Computed values

## a shorted capacitor of tetragonal (P42/nmc) ZrO2 (100) between Ru(0001) electrodes, 8 cation planes thick, clamped to the polar phase's lattice, pseudocubic indices, fourfold axis in the plane along the polar phase's long axis, hcp Ru strained to fit the film, abrupt single-domain model
PBEsol on r²SCAN+rVV10 geometries results
remark: not checked against measurements; the electrode is strained by up to 5.5%; the film's middle turned polar
magnitude of the out-of-plane electric field in the film: 1.2 MV/cm

## clean Rh(111), ordered monolayer of the alcohol C4H10O (R-OH → RO* + ½ H2, R = butyl)
r²SCAN+rVV10 on rev-vdW-DF2 geometries results
remark: this kind of calculation missed its lab check
molecular areal density of lowest energy per molecule (candidates 4.02, 4.6 and 5.36): 4.02 molecules/nm²

## surface reaction HF(a) → F(a) + H(a) over Si-terminated Mo3Si(110) precovered by F at 8.9 per nm², cell cross-section 1.35 nm^2
optB88-vdW//rev-vdW-DF2 results
remark: not checked against measurements; the surface itself rearranges
surface reaction energy ΔE, each adsorbate in its own cell: -0.42 eV

## Ni in Fm-3m, Si on Ni's site at the 1/2⟨110⟩ edge dislocation, Burgers vector 1/2⟨110⟩, line along ⟨112⟩, glide plane (111), one defect per 8.7 Å of line
RPBE results
remark: the same calculation in r2SCAN missed its lab check
E_b to the dislocation, positive if attractive: 0.20 eV

## clean zb ZnS(110) slab, etch step *ZnCl + HCl(g) → *ZnCl-Cl + H (on 1 S) (HCl splitting its H-Cl bond; once the site has reacted with 1 HCl), 1.22 nm^2 surface supercell
rev-vdW-DF2//r²SCAN+rVV10 results
remark: not checked against measurements; a barrierless path may exist; a higher saddle may lie on the way; the saddle covers only a later part of the step
activation energy from the adsorbed state: 0.38 eV
energy of the transition state relative to the isolated reactants: -0.21 eV

## an O vacancy with added Cl near the interface of Al2O3 on As-terminated In0.5Ga0.5As(001), 1.0 Å into the amorphous Al2O3 from interface 1, the upper As-terminated (001) face of In0.5Ga0.5As against Al2O3
DFT-HSE06 results
remark: one site in one model; a metastable level; the glass itself may hold the carrier; the defect moves or rebonds away from this site; includes a wider rearrangement of the stack; this method missed its lab check
thermodynamic charge-state transition energy (0/-1) from the valence band top of In0.5Ga0.5As: 0.29 eV

## amorphous InGaZnO4 with 6.9 OH/nm², band of the rock of CH3 bonded to Si (the highest in wavenumber of 3 such; 3 modes per cell) at the reacting site after the step O-H* + SiMe3(NMe2) → O-SiMe3* + HNMe2, supercell cross-section 1.2 nm²
DFT-PBEsol results
remark: such values missed their lab check in r2SCAN+rVV10; one small patch, and a learned potential made the glass; the product may have lower forms
ω_harm (intensity-weighted mean): 818 1/cm

## W-substituted rutile GeO2 (P42/mnm) ([W] = 1.5×10²¹ cm⁻³, 4.17% of Ge sites), neutral-dopant supercell, cell held at the pristine r2SCAN lattice, point symmetry mmm at the site, spin-orbit coupling omitted
LAK on r²SCAN geometries results
remark: the same calculation in HSE06 missed its lab check; another form is close in energy, and other methods may prefer it; other states lie between the host-like edges
theoretical E_g(doped) − E_g(undoped), taken between host-like band edges: 0.202 eV

## amorphous indium gallium zinc oxide with an atomic ratio of In:Ga:Zn = 1:3:2, Zn atom (bonded to 4 O; 3.08 Å from the defect) at interstitial H (charge +1; as a hydroxyl; nearest metals Ga at 2.4 Å, Zn at 2.6 Å, Ga at 2.7 Å, Ga at 2.9 Å and Zn at 3.0 Å)
DFT-r2SCAN results
remark: such values missed their lab check; a learned potential made the glass; the sign means little, as η is near 1
nuclear quadrupole coupling constant C_Q of ⁶⁷Zn: -8.1 MHz
electric-field-gradient (EFG) asymmetry η: 0.98

## amorphous ternary oxide containing indium and zinc in a mole ratio of 1 to 5, Zn atom (bonded to 4 O; 2.70 Å from the defect) at interstitial H (charge -1; as H on metal; nearest metals Zn at 1.6 Å, Zn at 1.6 Å, Zn at 2.6 Å, Zn at 2.7 Å and Zn at 2.9 Å)
HSE06 on r²SCAN geometries results
remark: such values missed their lab check; a learned potential made the glass; the structure isn't a minimum in HSE06; usually not the lowest form at this charge; includes a lasting rearrangement of the glass
nuclear quadrupole coupling constant C_Q of ⁶⁷Zn: 10.5 MHz

## Ni2Si in No. 62, Ar bound to the Si vacancy
RPBE on rescaled r²SCAN geometries results
remark: not checked against measurements; the whole cell distorts with the interstitial, so it may depend much on the cell's size; the small cell strains the interstitial, raising its energy
log₁₀ c_v for 50% Ar trapping at 100 °C (c_v in vacancies per host atom): -59.4
log₁₀ c_v for 50% Ar trapping at 400 °C (c_v in vacancies per host atom): -33.0
log₁₀ c_v for 50% Ar trapping at 800 °C (c_v in vacancies per host atom): -20.7

## EtCpH adsorbed on Ni/Si-terminated NiSi(111) precovered with 1.9 (EtCp) per nm², 1.54 nm² cell, EtCpH: 1-ethylcyclopentadiene
r²SCAN+rVV10//rev-vdW-DF2 results
remark: the same calculation in rev-vdW-DF2 missed its lab check on clean surfaces; the clean surface's cell may differ in width
ΔΔE_ads vs. clean surface (positive = weaker binding): 0.26 eV

## Si0.5Ge0.5(100)-(2×1):Cl (one Cl per dimer atom), etch step (*Si)SiCl3 + HCl(g) → *SiH + SiCl4(g) (HCl breaking the last Si-Si back bond; once the site has reacted with 2 HCl), 1.22 nm² cell, at the silicon atom that initially has bonds of 2.04, 2.04 and 2.04 Å to chlorine and 2.38 Å to silicon and loses the 2.38 Å bond
r²SCAN+rVV10 results
remark: includes the strain of a crowded layer; one random arrangement of the alloy
Si-Cl distance at the transition state (a bond that the reaction forms): 2.90 Å
Si-H distance at the transition state (a bond that the reaction forms): 2.01 Å
scissile Cl–H bond length in the transition structure: 1.67 angstrom
TS bond distance of the Si–Si bond cleaved in the reaction: 2.95 angstrom
lower-bound value of the transition structure's imaginary frequency: 842 1/cm

## α-cristobalite SiO2(101) surface with 4.9 single silanol groups per nm², band of the bend of OH bonded to Si (mixed with the Si-O stretch of OH bonded to Si; the lower in wavenumber of 2 such; one mode per cell) at the reacting site before the step O-HfCl3* + tBuOH → O-HfCl2(OtBu)* + HCl (earlier: HfCl4 binds at O-H and loses Cl as HCl), supercell cross-section 1.6 nm²
r²SCAN+rVV10 results
remark: not checked against measurements
integrated IR absorption intensity per cell, polarised along the surface normal: 98 km/mol

## NbOI2-structured monolayer NbOF2, structure relaxed starting from a polar configuration
HSE06 on r²SCAN+rVV10 geometries results
remark: not checked against measurements; another form is lower than the polar one
valence band maximum relative to the vacuum above (at X): -7.032 eV
energy of the conduction band bottom at Y with the top-side vacuum level set to zero: -5.574 eV

## H-capped Si(110) (one H per first-layer Si) functionalized with 4.8 F per nm² by displacement of H, recoil ejection of F from the surface, 7.096 eV primary knock-on atom F, 0.01 Å deeper than the outermost atom, 1 F–Si bond to the slab, directed along the normal toward vacuum, 1.25 nm² cell, 0 K, one simulation
r²SCAN molecular dynamics results
fluorine height increase Δh at 6.57 fs: 0.54 angstrom
fluorine height increase Δh at 14.18 fs: 1.06 angstrom
fluorine height increase Δh at 23.05 fs: 1.57 angstrom
fluorine height increase Δh at 33.55 fs: 2.04 angstrom
fluorine height increase Δh at 47.05 fs: 2.53 angstrom
fluorine height increase Δh at 63.55 fs: 3.03 angstrom

## amorphous ternary oxide containing indium and gallium in a mole ratio of 1 to 2, Ga atom (neighbours O at 1.81, 1.82 and 1.90 Å; H at 1.62 Å; nearest metal Ga at 3.15 Å; 1.62 Å from the defect) at an O vacancy holding one H (charge +1; as H on metal; the missing O was bonded to 2 In and 1 Ga; nearest metals Ga at 1.7 Å, In at 2.1 Å, In at 2.3 Å, Ga at 3.4 Å and Ga at 3.5 Å)
HSE06 ΔSCF on r²SCAN geometries results
remark: not checked against measurements; a learned potential made the glass; without the cell's charged background, about 0.2 eV higher per unit of positive charge
E_B(Ga 2p) − ⟨E_B(Ga 2p, defect-free film)⟩: 0.29 eV

## interstitially incorporated Au in amorphous Ti47N33O20, relaxation started from the biggest holes in the network, averaged over sites
PBEsol on r²SCAN geometries results
remark: the same calculation in r2SCAN missed its lab check; a learned potential made the glass; other atoms move most in some hops; single hops understate the barrier to diffusion
lowest hopping barrier (single jump): 1.47 eV
dissolution energy at the saddle point of the lowest-barrier hop, relative to bulk Au: 3.02 eV

## decomposition of MoOBr2* into MoOBr* and Br* over the Mo/Si-terminated (110) facet of MoSi2 in its tetragonal phase
RPBE//rev-vdW-DF2 results
remark: this method puts whole depositions too far uphill
surface reaction energy ΔE, each adsorbate in its own cell: -0.12 eV

## β-Si3N4(0001) with surface densities of 6.0 nm⁻² for NH2 and 6.0 nm⁻² for NH, band of the scissor of NH2 bonded to Si (5 modes per cell) at the reacting site before the step Ru(dmbd)(CO)3 → Ru(dmbd)(CO)2* + CO (dmbd = 2,3-dimethylbutadiene), supercell cross-section 1.5 nm²
DFT-PBEsol results
remark: not checked against measurements; rough, from few k-points
absolute IR intensity A per cell (E ∥ surface, both directions summed): 43 km/mol

## clean AlAs(001)-c(4×4)β, reaction Si2H6(g) → SiH3* + SiH3* (dissociative adsorption) at the two atoms of one dimer (bare As and bare As), middle dimer of its block, 1.28 nm² cell
transition-state theory on rev-vdW-DF2//r²SCAN+rVV10 results
remark: r2SCAN+rVV10 missed its lab check on barriers
log10 of the barrier-crossing rate in s⁻¹ per vacant site from the gas phase at 400 °C and 1 Torr: -8.1
log10 of the barrier-crossing rate in s⁻¹ per vacant site from the gas phase at 550 °C and 1 Torr: -6.2
log10 of the barrier-crossing rate in s⁻¹ per vacant site from the gas phase at 700 °C and 1 Torr: -4.8
log10(k/s⁻¹) from the adsorbed state at 400 °C: -0.4
log10(k/s⁻¹) from the adsorbed state at 550 °C: 1.9
log10(k/s⁻¹) from the adsorbed state at 700 °C: 3.5

## S-covered Ru(10-10) at a coverage of 4.4 S atoms/nm², starting from the clean surface, removal of one surface atom as Ru(g), 0.92 nm^2 surface supercell
RPBE//r²SCAN+rVV10 results
remark: not checked against measurements; an upper bound; its electronic state is in doubt; r2SCAN+rVV10's magnetism here may be an artefact
energy cost of removal at the easiest site found, with any ligands abstracted from the surface: 6.53 eV

## clean Co(0001), ordered monolayer of the thiol C12H10S (R-SH → RS* + ½ H2, R = biphenyl-4-yl), coverage 3.17 molecules nm⁻², 1 per surface cell
r²SCAN+rVV10 on rev-vdW-DF2 geometries results
remark: not checked against measurements; uncertain by about 0.2 μB
spin moment change Δm_s of the FM slab on coating: 0.2 μB per molecule

## zircon-type HfSiO4, complex formed by a Ti-for-Hf substitution and a N-for-O substitution, charge +1, atom: O with 1 N at 1.51 Å, 1 Si at 1.73 Å and 1 Ti at 2.05 Å, 1.5 Å from the defect
PBEsol ΔSCF on r²SCAN geometries results
remark: such values missed their lab check
change in oxygen 1s binding energy from its perfect-crystal value: 2.51 eV